DFT results

compound  space group  case  method  result
CuMo2  I4/mmm, No. 139  keeping the Mo2Al lattice  DFT-r2SCAN  average nearest-neighbor distance 2.681 Å; average distance from the Cu site to its 14 nearest neighbors 2.914 Å
CuSiSr  P4/nmm, No. 129  keeping the SrIrSi lattice  DFT-r2SCAN  average nearest-neighbor distance 2.656 Å; average distance from the Cu site to its 4 nearest neighbors 2.389 Å
AgGa2SbSe2  I-4m2, No. 119  keeping the AgGa2AsSe2 lattice  DFT-r2SCAN  average nearest-neighbor distance 2.467 Å; average distance from the Sb site to its 4 nearest neighbors 2.540 Å
PbCdSe2  R3m  on the lattice of HgCdSe2  DFT-r2SCAN  average nearest-neighbor distance 2.650 Å; average distance from the Pb site to its 4 nearest neighbors 2.815 Å